Calculated properties

Q: What does DFT-PBEsol give for the band of the Si-O stretch of OH bonded to Si (mixed with the motion of the slab's own bonds; bend of OH bonded to Si; the higher in wavenumber of 2 such; 3 modes per cell) at the reacting site before the step O-SiMe3* + [AlMe2(OiPr)]2 → O-Al2Me3(OiPr)2* + SiMe4 (earlier: SiMe3(NMe2) binds at O-H and loses NMe2 as HNMe2) on low-cristobalite SiO2(101) (single-silanol coverage: 4.9 nm⁻²) (1.6 nm² cell) (remark: not checked against measurements; rough, from few k-points)?
A: The per-cell infrared absorption intensity summed over x and y in the surface plane is 300 km/mol.

Q: What does r²SCAN+rVV10 give for the reaction SiCl2(g) + CH3* → CH2(SiHCl2)* (insertion in a surface bond) at a surface Si atom on otherwise H-terminated 4H-SiC(11-20) (a neighbouring C bears H, 1.07 nm² cell) (remark: its k-points omit Γ, so the gap may be too wide)?
A: The energy of the slab's highest occupied state with respect to vacuum prior to reaction is -5.49 eV and the vacuum-aligned lowest empty level of the slab before the surface reaction is -1.54 eV.

Task: estimate the spin-polarized r²SCAN+rVV10 on geometries relaxed without spin result for a shorted capacitor of polar (Pca21) Hf0.5Zr0.5O2 (001) between Pd(110) electrodes (8 cation planes thick, ordered alloy, fcc Pd strained to fit the film, abrupt single-domain model, polarization counted from cubic fluorite, polarized from bottom to top, with one O moved from the film's outermost layer into the electrode at the bottom interface, one per 79 Å², neutral cell) (remark: the same calculation in r2SCAN+rVV10 missed its lab check; an electrode reconstructed; the defect may be spread over several sites; includes a slide or shear of the stack).
Answer: energy to remove that O from the film and insert it into the electrode 2.53 eV

Task: estimate the r²SCAN+rVV10//rev-vdW-DF2 result for the reaction CHCHCHCHC* + O* → CCHCHCHC* + OH* on Pt(111) (remark: the same calculation in rev-vdW-DF2 missed its lab check).
Answer: activation barrier from reactants adsorbed at infinite separation 1.44 eV

Q: What does DFT-HSE06 give for Mg on Hf's site next to interstitial Cu in monoclinic HfO2 (P21/c) (charge +2, spin 1/2, about C1 symmetry, nucleus: Cu with 4 O at 1.81 to 1.84 Å, 1 Mg at 2.49 Å and 1 Hf at 2.65 Å, part of the defect, 3.57 Å from the atom with the most spin) (remark: not checked against measurements)?
A: The ⁶³Cu NQCC (eQV_zz/h) is 75.1 MHz and the quadrupolar asymmetry parameter ηQ is 0.04.

Task: estimate the r²SCAN+rVV10 result for SnS-type SnGeS2 monolayer, GeS side up and SnS side down (relaxed from a polar start) (remark: not checked against measurements).
Answer: armchair lattice parameter aac 4.519 Å, unit-cell length along the zig-zag direction 3.731 Å, thickness from atomic positions (z_max − z_min) 2.79 Å, off-center displacement of the metal ions along the armchair axis 0.582 Å, in-plane 2D electric polarization 457 pC/m and ΔV (vacuum above minus vacuum below) -0.442 V

Task: estimate the r²SCAN+rVV10 result for the clean GaN(10-10) surface with an adsorbed Fe_2 cluster (lowest form found, unreacted with the surface) (remark: this method missed its lab check).
Answer: excess energy per atom relative to the bulk metal 1.72 eV and average binding energy per atom of the supported cluster, free-atom reference (positive = bound) 3.17 eV

Task: estimate the RPBE//rev-vdW-DF2 result for MoO2Cl2* → MoOCl2* + O* on Mo(321) precovered with 12.6 NH/nm² (1.11 nm² cell) (remark: the barrier may be far too high, as the path may not begin at the reactant's lowest pose; the layer rearranges into a higher form than its reference, and a lower one may exist; the barrier may be far too high, as the top wasn't joined to the reactant; no saddle, as the path falls straight to the products).
Answer: highest energy on the proposed pathway, relative to the vapour-phase reactant -1.13 eV

Task: estimate the r²SCAN+rVV10//rev-vdW-DF2 result for the sublimation 1/4 Ag4(C6H14PSSe)4(s) → AgC6H14PSSe(g) (C6H14PSSe has SMILES CC(C)P(=S)([Se-])C(C)C) (molecular crystal, space group P21/c, 4 formula units per primitive cell, an ordered model of a disordered crystal) (remark: the same calculation in rev-vdW-DF2 missed its lab check on differences between like compounds).
Answer: static sublimation energy without vibrational contributions 237.9 kJ/mol and approximate solid-to-gas enthalpy change at 298 K (static energy change − 2RT) 233.0 kJ/mol

Task: estimate the r²SCAN on r²SCAN+rVV10 geometries result for a Si atom (in C4H13N2Si; bonded to H and 2 N, and to Si of the surface) of the adsorbed product of the step Si-H* + SiH(NMe2)3 → Si-SiH(NMe2)2* + HNMe2 on H-terminated Si0.5Ge0.5(100)-(2×1) (one H per dimer atom) (coverage 0.82 per nm²) (remark: one random arrangement of the alloy; the product may have lower forms).
Answer: ground-state QTAIM charge of Si 2.37 e, final-state partial charge on Si from Bader analysis, including the charge of the core hole 1.59 e and extra electrons in the adsorbate's Bader volumes with the core hole relative to the ground state (overestimate of charge transfer) 0.94

Q: What does HSE06 ΔSCF on r²SCAN+rVV10 geometries give for an N atom (in C8H19N2Si; bonded to C and Si, and to Si of the surface; N-C 1.49 Å, N-Si 1.75 Å, N-surface Si 1.71 Å) of reacted SiH2(NHtBu)2 (split into C8H19N2Si (on N and Si), H (on Si) and 2 × H (on N)) on beta-Si3N4 (0001) (clean surface) (coverage 0.67 per nm²) (remark: its lab check passed, but had no case like this; the surface is metastable, as it has a lower form; other products may be lower)?
A: The N 1s binding energy (referenced to the vacuum level of the adsorbate-free surface, calibrated to one measured line) is 403.05 eV and the nitrogen 1s core-electron binding energy shift (ΔCEBE) from the same level in the substrate is 0.39 eV.

Task: estimate the DFT-HSE06 result for Bi_Ga in zinc-blende gallium arsenide (F-43m) (in its lowest form at each charge).
Answer: defect relaxation volume for q = 0 23.6 Å^3, dE_f/dε for biaxial strain in the (001) plane, tension positive, q = 0 -122 meV/% and strain coefficient of the formation energy for uniaxial stress along [110], tension positive, charge state q = 0 -60 meV/%